Calculated properties

ordered SnS₁.₅Se₀.₅ (#156), (112̄0) in-plane biaxial strain of -3% by PBEsol+D3(BJ) (remark: doubtful: the gap is so narrow that the bands may be crossed or inverted) → calculated smallest direct gap 0.918 eV
ordered Na₀.₅Li₀.₅Se (#194) by r²SCAN → calculated smallest direct gap 0.867 eV